Sc5Cu4Ag in P4/mmm was studied in r²SCAN, where its ρλ product along the least favorable axis equals 13.4 ×10⁻¹⁶ Ω m². Within r²SCAN, Ta5Ga2As in Fmmm is found to have a ρλ product along the least favorable axis of 28.7 ×10⁻¹⁶ Ω m². Sr3Mg7In4 in C2/m was studied in r²SCAN, where its ρλ product along the least favorable axis equals 28.3 ×10⁻¹⁶ Ω m². Within r²SCAN, Zn4Ni2Ti5 in Pbam is found to have a ρλ product along the least favorable axis of 73.0 ×10⁻¹⁶ Ω m² and a current spin polarization of -4 %. Zn2NiCa2 in Ibam was studied in r²SCAN, where its ρλ product along the least favorable axis equals 49.9 ×10⁻¹⁶ Ω m². ZnPd4 in Fdd2 was studied in r²SCAN, where its ρλ product along the least favorable axis equals 15.8 ×10⁻¹⁶ Ω m². Within r²SCAN, Ir5Ru3 in Pmm2 is found to have a ρλ product along the least favorable axis of 8.91 ×10⁻¹⁶ Ω m². Ga2In2Sr3 in C2/m was studied in r²SCAN, where its ρλ product along the least favorable axis equals 123 ×10⁻¹⁶ Ω m². Within r²SCAN, Chevrel-phase Mo6YSe8 is found to have a ρλ product along the least favorable axis of 107 ×10⁻¹⁶ Ω m². Within r2SCAN+rVV10, SnAgSi2Te6 in C2/c is found to have a ρλ product along the least favorable axis of 97.6 ×10⁻¹⁶ Ω m². Within r²SCAN, In4Zn2Sr3 in C2/m is found to have a ρλ product along the least favorable axis of 35.1 ×10⁻¹⁶ Ω m². Within r²SCAN, Tl2CoTh6 in P-62m is found to have a ρλ product along the least favorable axis of 25.1 ×10⁻¹⁶ Ω m². Within r²SCAN, Ni2CaSi3 in Cmcm is found to have a ρλ product along the least favorable axis of 50.2 ×10⁻¹⁶ Ω m². V2NbC in Cmcm was studied in r²SCAN, where its ρλ product along the least favorable axis equals 14.2 ×10⁻¹⁶ Ω m². Y4GePSe2 in P2/m was studied in r²SCAN, where its ρλ product along the least favorable axis equals 28.7 ×10⁻¹⁶ Ω m². Within r²SCAN, FeMn3 in Pmm2 is found to have a ρλ product along the least favorable axis of 42.5 ×10⁻¹⁶ Ω m².